{"formula": "C14H15NO5", "sg": "P1", "xc": "r2SCAN+rVV10", "field gradient Vzz (N) [×10²¹ V/m²]": -2.73, "field gradient's asymmetry (N)": 0.88, "quadrupole coupling size (N) [MHz]": 1.35, "highest NQR line (N) [MHz]": 1.31}
{"formula": "C12H8INO2", "sg": "Fdd2", "xc": "r2SCAN+rVV10", "field gradient Vzz (O) [×10²¹ V/m²]": -21.8, "field gradient's asymmetry (O)": 0.71, "quadrupole coupling size (O) [MHz]": 13.5, "highest NQR line (O) [MHz]": 3.75, "field gradient Vzz (N) [×10²¹ V/m²]": -2.46, "field gradient's asymmetry (N)": 0.18}
{"formula": "YCoNiSi2", "sg": "I-4m2", "xc": "DFT-r2SCAN", "field gradient Vzz (Ni) [×10²¹ V/m²]": -2.15, "field gradient's asymmetry (Ni)": 0.00, "quadrupole coupling size (Ni) [MHz]": 8.41, "highest NQR line (Ni) [MHz]": 4.21, "field gradient Vzz (Si) [×10²¹ V/m²]": 2.23, "field gradient's asymmetry (Si)": 0.19}
{"formula": "YCo12B6", "sg": "R-3m", "xc": "DFT-r2SCAN", "field gradient Vzz (Y) [×10²¹ V/m²]": -2.28, "field gradient's asymmetry (Y)": 0.00, "field gradient Vzz (B) [×10²¹ V/m²]": 0.73, "field gradient's asymmetry (B)": 0.66, "quadrupole coupling size (B) [MHz]": 0.715, "highest NQR line (B) [MHz]": 0.382}
{"formula": "K2CuAsCl6", "sg": "C2", "xc": "r2SCAN+rVV10", "field gradient Vzz (K) [×10²¹ V/m²]": -1.00, "field gradient's asymmetry (K)": 0.78, "quadrupole coupling size (K) [MHz]": 1.45, "highest NQR line (K) [MHz]": 0.797, "field gradient Vzz (Cu) [×10²¹ V/m²]": 3.12, "field gradient's asymmetry (Cu)": 0.39}
{"formula": "LuAgO2", "sg": "P63/mmc", "xc": "DFT-r2SCAN", "field gradient Vzz (O) [×10²¹ V/m²]": 5.71, "field gradient's asymmetry (O)": 0.00, "quadrupole coupling size (O) [MHz]": 3.53, "highest NQR line (O) [MHz]": 1.06}
{"formula": "Zr11Ni4Au9", "sg": "Cmmm", "xc": "DFT-r2SCAN", "field gradient Vzz (Ni) [×10²¹ V/m²]": 4.89, "field gradient's asymmetry (Ni)": 0.39, "quadrupole coupling size (Ni) [MHz]": 19.1, "highest NQR line (Ni) [MHz]": 9.81}
{"formula": "MoPd6Cu", "sg": "P4/mmm", "xc": "DFT-r2SCAN", "field gradient Vzz (Mo) [×10²¹ V/m²]": -3.37, "field gradient's asymmetry (Mo)": 0.00, "quadrupole coupling size (Mo) [MHz]": 1.79, "highest NQR line (Mo) [MHz]": 0.537, "field gradient Vzz (Cu) [×10²¹ V/m²]": 0.95, "field gradient's asymmetry (Cu)": 0.00}
{"formula": "BaCaRhIn2", "sg": "P4/mmm", "xc": "DFT-r2SCAN", "field gradient Vzz (Ba) [×10²¹ V/m²]": -0.56, "field gradient's asymmetry (Ba)": 0.00, "quadrupole coupling size (Ba) [MHz]": 3.19, "highest NQR line (Ba) [MHz]": 1.59, "field gradient Vzz (Ca) [×10²¹ V/m²]": -5.66, "field gradient's asymmetry (Ca)": 0.00}
{"formula": "FeCu3", "sg": "P4/mmm", "xc": "DFT-r2SCAN", "field gradient Vzz (Fe) [×10²¹ V/m²]": 5.76, "field gradient's asymmetry (Fe)": 0.00}
{"formula": "BaSrCu2O4", "sg": "Amm2", "xc": "r2SCAN+U", "field gradient Vzz (Ba) [×10²¹ V/m²]": -6.25, "field gradient's asymmetry (Ba)": 0.79, "quadrupole coupling size (Ba) [MHz]": 35.7, "highest NQR line (Ba) [MHz]": 19.6, "field gradient Vzz (Sr) [×10²¹ V/m²]": 3.62, "field gradient's asymmetry (Sr)": 0.53}
{"formula": "double perovskite Sr2NdBiO6", "xc": "DFT-r2SCAN", "field gradient Vzz (Sr) [×10²¹ V/m²]": -5.52, "field gradient's asymmetry (Sr)": 0.27, "quadrupole coupling size (Sr) [MHz]": 40.7, "highest NQR line (Sr) [MHz]": 6.75, "field gradient Vzz (Bi) [×10²¹ V/m²]": 4.26, "field gradient's asymmetry (Bi)": 0.78}